Simulation summary

Q³ α-cristobalite SiO2(101) surface (4.9 SiOH nm⁻²), band of the O-H stretch of hydrogen-bonded OH bonded to Si (one mode per cell) at the reacting site before the step O-MoOCl3* + H → O-MoOCl2* + HCl (earlier: MoOCl4 binds at O-H and loses Cl as HCl), 1.6 nm² cell by r²SCAN+rVV10 => average bond length for the stretching mode 0.967 angstrom, Cartesian force constant of the bonded pair projected onto the bond axis 46.2 eV/Å², H···Cl hydrogen-bond length 2.28 angstrom